r²SCAN+rVV10 with HSE06 band edges run on Ru(0001)/ZnF₂(101) stack (remark: this method failed a lab check: a barrier's change between two metals on one substrate) finished: Schottky barrier Φ_n = 2.02 eV, Schottky barrier Φ_p = 4.14 eV